Computed values

formula  symmetry  system  theory  remark  result
ordered BaYAgSTe0.5Se1.5  Cm  -  hybrid DFT (HSE06)  -  calculated energy band gap 1.68 eV
La4Rh4PbSi3  I4mm  cell parameters taken from Y4Rh4PbSi3  PET-MAD-S 1.6 (machine-learned potential)  without LO-TO splitting  top zone-centre optical mode 332 cm-1
Hg2Ga2S3Se  Cm  -  rVV10  -  average volume per atom 25.0 A^3/atom
ScIrCoAl  F-43m  -  PET-OMat-S (machine-learned potential)  -  bulk elastic modulus 170 GPa